Simulation summary

HSE06 run on trigonal ordered Ga0.5Al0.5N (space group P3m1) finished: calculated band gap = 4.21 eV